Simulation summary

monoclinic HfO2 in P21/c, Tc on Hf's site, charge +1, spin 1, about C1 symmetry, nucleus: Hf with 7 O at 2.03 to 2.24 Å, 3.41 Å from the atom with the most spin by DD-PBE0 on HSE06 geometries => integrated spin magnetization in the atom's Voronoi volume 0.004 electrons